Task: estimate the HSE06 result for Ni2 V1 in I4/mmm, tetragonal.
Answer: frequency of the lowest Γ-point optical mode (negative values denote imaginary frequencies) 207.3 cm-1

Task: estimate the r2SCAN result for Al1 In1 Mn2 in P4/mmm, tetragonal.
Answer: enthalpy of formation -0.09 eV per atom

Q: What does rSCAN give for Al6 As1 N5 in R3, rhombohedral?
A: The mh* (harmonic average over directions) is 0.848 m_e.

Q: What does PBEsol give for indium(III) antimonide in Cmcm, orthorhombic (+1.5% shear strain between [010] and [100])?
A: The DOS near EF (about ±0.4 eV) is 0.381 states/eV per atom and the shear stress σs is 0.443 GPa.

Q: What does WC give for InAl2 in P-3m1 (-1% biaxial strain in the (0001) plane)?
A: The calculated Eg is 0.00 eV.

Task: estimate the HSE06 result for Al1 Co5 in P4/mmm, tetragonal (on the lattice of Pt5Al).
Answer: DOS near EF (about ±0.2 eV) 0.192 states/eV per atom, spin polarization near EF 41.89 % and maximum local spin moment 2.344 μB

Task: estimate the PET-OMat-S (machine-learned potential) result for Mg3Hg2S4Te in Imm2.
Answer: atomic volume 26.4 Å^3/atom

Task: estimate the r2SCAN result for KDyO2 in R-3m.
Answer: average Fermi velocity 0.584 10⁵ m/s, spin polarization near EF -100 % and maximum local spin moment 4.813 μB

Q: What does DD-r2SCANH give for Ag2 Cl8 Hg2 Pd1 in C2/m, monoclinic?
A: The calculated minimum vertical band gap is 3.570 eV.

Q: What does HSE06 give for B2PN in I-42d?
A: The volumetric mass density is 3.264 g/cm^3, the mean distance to the closest neighbouring atom is 1.704 Å, the length of lattice vector a is 4.098 Å, the unit-cell parameter c is 8.070 Å and the mean distance between the nitrogen site and the 4 closest atoms is 1.631 Å.

Task: estimate the SCAN result for Ba1 Sn2 Sr1 Zn2 in P3̄m1, trigonal (-2.4% biaxial strain in the (0001) plane).
Answer: calculated Eg 0.00 eV

Task: estimate the PBEsol+DMFT result for Ge8 Pd1 Pt3 in Pm3̄m, cubic.
Answer: long-time d-shell moment in the paramagnet (maximum over sites) 0.018 μB, largest instantaneous d-shell moment m_inst 0.781 μB and effective mass enhancement 1.002